Calculated properties

monoclinic W$_2$CoPt$_8$ in C2/m by DFT-r2SCAN -> magnetisation μ$_{0M}$ 0.16 T, spin polarisation P(E$_F$) 1 %
rhombohedral Rb$_3$CrNp$_3$Se$_8$ in R-3m by r2SCAN+rVV10 -> magnetisation μ$_{0M}$ 0.34 T, spin polarisation P(E$_F$) 100 %
tetragonal ordered NpOBr$_{0.5}$Cl$_{0.5}$ in P4mm by DFT-r2SCAN -> magnetisation μ$_{0M}$ 0.79 T
Sr3CaRh8 in R3m by DFT-r2SCAN -> magnetisation μ$_{0M}$ 0.12 T, spin polarisation P(E$_F$) -33 %